Formula  Space group  Theory  Colour CIELAB (L*)  Colour CIELAB (a*)  Colour CIELAB (b*)  Colour CIELAB (C*)
monoclinic PtAl  C2/m, #12  r²SCAN  76  -3  2  3